DFT results

NiGaSi2O6 [R3], R3 order with 46% unlike pairs
functional: DFT (r2SCAN)
unit-cell parameter a: 4.723 Å
c: 14.45 Å
density: 5.010 g/cc
average distance from each atom to its closest neighbor: 1.810 Å

CaPbTl2Se2I2 [R3m]
functional: r2SCAN+rVV10
calculated energy band gap: 1.35 eV

CoHfF6 [No. 148]
functional: DFT (r2SCAN)
remark: doubtful: the cell isn't fully relaxed
average DOS within approximately ±0.2 eV of the Fermi level: 0.985 states/eV per atom
spin polarization near the Fermi level: -100 %
largest single-site spin moment (m_max): 2.774 Bohr magnetons

LuCoGa5 [No. 123], -0.8% uniaxial deformation along [110]
functional: DFT-PBEsol
average volume per atom: 16.2 Å3/atom

TaMo2Pt2Al4 [No. 21], P = 4 GPa
functional: optPBE-vdW
average DOS within approximately ±0.2 eV of the Fermi level: 0.778 states/eV per atom

CSe2 [No. 136], P = 0.5 GPa
functional: PET-OMAD-S+D3(BJ) (machine-learned potential)
average volume per atom: 24.3 Å3/atom

Pb3Si3N8 [No. 174], under biaxial strain of +0.8% in the (0001) plane
functional: PET-MAD-S 1.6 (machine-learned potential)
average volume per atom: 14.1 Å3/atom

Ir4Mn [C2/m]
functional: PBEsol+SOC
calculated energy band gap: 0.00 eV

Ta2Pd4Au3 [No. 12]
functional: PET-OMat-S (machine-learned potential)
bulk modulus: 188 GPa

IrCoGa2 [P4/mmm]
functional: hybrid DFT (HSE06)
average DOS within approximately ±0.2 eV of the Fermi level: 0.188 states/eV per atom
spin polarization near the Fermi level: -4.29 %
largest single-site spin moment (m_max): 1.303 Bohr magnetons

GaAl2As3 [P3m1], +3.6% biaxial strain in the (0001) plane
functional: r2SCAN+D3(BJ)
hole effective mass (harmonic mean over directions): 0.200 m₀

In4C3 [No. 166]
functional: SCAN
average DOS within approximately ±0.2 eV of the Fermi level: 0.030 states/eV per atom

CsK2AsO4 [No. 121], +0.5% uniaxial deformation along [110]
functional: DFT-PBEsol
average volume per atom: 20.0 Å3/atom

NaBe2Zn2P3 [No. 160], R3m ordering, 50% unlike pairs
functional: hybrid DFT (HSE06)
median optical excitation energy: 5.333 eV
total energy with respect to the R-3m configuration with 67% unlike-atom pairs: -18.56 meV atom⁻¹

Nb5WCo4 [No. 123]
functional: hybrid DFT (HSE06)
average volume per atom: 14.4 Å3/atom

Sc2SiSe [No. 166]
functional: DFT (r2SCAN)
average DOS within approximately ±0.2 eV of the Fermi level: 0.182 states/eV per atom
Fermi velocity averaged over the Fermi surface: 5.529 10⁵ m/s

Bi2Ge2O7 [Fd-3m], on the lattice of Bi2Sn2O7
functional: r2SCANh
calculated energy band gap: 2.80 eV

MgCdHg2Se4 [No. 156], P3m1 ordering, 30% unlike pairs
functional: DFT (r2SCAN)
remark: doubtful: the gap is so narrow that the bands may be inverted
hole effective mass (harmonic mean over directions): 0.143 m₀

CaTaN2 [No. 141]
functional: HSE12s
calculated energy band gap: 0.00 eV

MgCu2TiTe4 [I-42m]
functional: hybrid DFT (HSE06)
calculated energy band gap: 1.36 eV

Fe3Co4Sn2 [P-3m1]
functional: SevenNet-l3i5 (machine-learned potential)
average volume per atom: 13.2 Å3/atom

ZrNiGe [No. 129], P = 15 GPa
functional: DFT (r2SCAN)
calculated energy band gap: 0.00 eV

La6GdSe8 [Fm-3m]
functional: hybrid DFT (HSE06)
average volume per atom: 29.6 Å3/atom

Mg2CdZnS4 [No. 8], Cm atomic arrangement
functional: DFT-PBEsol
remark: doubtful: it relaxed to a cell whose proportions differ from the given one's by over 8%
average volume per atom: 22.1 Å3/atom